r2SCAN meta-GGA run on interstitial oxygen near the interface between amorphous Al₂O₃ and the underlying amorphous InGaZnO₄, 1.5 Å into the amorphous InGaZnO4 from interface 2, bonded to 1 Al + 1 O at charge 0, bonded to 1 Al + 2 In at charge -2, Fermi level at the VBM of amorphous InGaZnO4, against O2 molecules (remark: one site in one model; includes a wider rearrangement of the stack; not converged with the cell's size; not checked against measurements) finished: E_f (q = -2) = 2.12 eV
DD-PBE0 run on low-density amorphous InGaZnO₄ (mass density 5.53 g/cm³) containing an O_i defect, where the defect of charge 0 is a peroxide species, first O coordinated to Ga at 1.94 Å and In at 2.19 Å, second to Ga at 2.02 Å and In at 2.14 Å, EF at the bottom of the conduction band, with respect to 1/2 O₂ (remark: a learned potential made the glass; not checked against measurements, and a related check on crystals missed; one site in one model) finished: E_f (q = 0) = 0.92 eV, E_f (q = -2) = -2.30 eV
rev-vdW-DF2 run on Mo(CH3C(CH2)(CH3)N)((CH3)3CN) adsorbed on Si-terminated Mo5Si3(110) (remark: this method missed its lab check) finished: formation energy relative to Mo(s), CH₄(g), NH₃(g) and H₂(g) = 4.22 eV
rev-vdW-DF2 run on SiClN(CH₃)₂(ads) on CoSi₂(110) with Co/Si termination (remark: this method missed its lab check) finished: formation energy with gas-phase CH₄, NH₃, SiH₄, HCl and H₂ molecules as reference = -0.45 eV
DD-PBE0 run on interstitial O₂ in amorphous Ga-Zn-O (Ga:Zn = 1:2), averaged over sites adjacent to voids, EF at the CBM, relative to O₂ gas (remark: a learned potential made the glass; not checked against measurements, and a related check on crystals missed; without dispersion) finished: E_f (q = 0) = 0.50 eV, E_f (q = -1) = -0.74 eV, E_f (q = -2) = -1.92 eV
HSE06 hybrid DFT run on Ge on Si's site near the interface of pseudomorphic Si0.75Ge0.25 on Si(001), 3.4 Å into the Si from interface 1, at a site bonded to 4 Si, Fermi level at the VBM of Si0.75Ge0.25, against Ge and Si (remark: one site in one model; not checked against measurements) finished: E_f (q = 0) = 0.04 eV
optB88-vdW//rev-vdW-DF2 run on CH₂OH* on CH₃-precovered Ru(0001), 5.9 CH₃ nm⁻², in-plane cell area 1.02 nm² (remark: the same calculation in rev-vdW-DF2 missed its lab check on clean surfaces) finished: E_f [CH₄(g)/H₂O(g)/H₂(g) reference] = 0.84 eV, change in adsorption energy relative to the clean surface (positive = weaker binding) = 0.02 eV
HSE06 hybrid DFT run on interstitial O at the interface between SiO₂ and Si₀.₅Ge₀.₅(001) strained to the Si lattice, 0.8 Å into the Si0.5Ge0.5 from interface 2, bonded to 2 Si at charge 0, bonded to 2 Si at charge -2, Fermi level at the VBM of Si0.5Ge0.5, against O2 molecules (remark: one site in one model; the defect moves or rebonds away from this site; not converged with the cell's size; not checked against measurements) finished: E_f (q = 0) = -4.08 eV
r2SCAN meta-GGA run on interstitial oxygen near the interface between amorphous HfO₂ and the underlying amorphous InGa₃Zn₂O₈, 6.3 Å into the amorphous InGa3Zn2O8 from interface 1, bonded to 1 Ga + 1 O at charge +1, bonded to 1 Ga + 1 In + 2 Zn at charge -2, Fermi level at the VBM of amorphous InGa3Zn2O8, against O2 molecules (remark: one site in one model; includes a wider rearrangement of the stack; the defect moves or rebonds away from this site; not converged with the cell's size; its depth differs with its charge; not checked against measurements) finished: E_f (q = -1) = 2.16 eV
rev-vdW-DF2 run on cyclic adsorbate cyclo[CH₂CH₂CH₂CHCHCH] on a Rh(100) slab (remark: this method missed its lab check) finished: formation energy with CH₄(g) and H₂(g) as reference states = 3.74 eV
r2SCAN+rVV10//rev-vdW-DF2 run on SiH3SiH2 adsorbed on Si-terminated tetragonal WSi2(112) precovered with 9.6 Si per nm², 1.24 nm² cell (remark: the same calculation in rev-vdW-DF2 missed its lab check on clean surfaces; the surface itself rearranges) finished: formation energy with SiH₄(g) and H₂(g) as reference states = -1.08 eV, change in adsorption energy relative to the clean surface (positive = weaker binding) = -0.07 eV
HSE06 hybrid DFT run on interstitial O near the interface of amorphous HfO2 on amorphous In2O3, 1.0 Å into the amorphous In2O3 from interface 1, bonded to 1 Hf + 2 In at charge +2, bonded to 2 Hf + 2 In at charge -2, Fermi level at the VBM of amorphous In2O3, against O2 molecules (remark: one site in one model; not converged with the cell's size; not checked against measurements) finished: E_f (q = +1) = 0.10 eV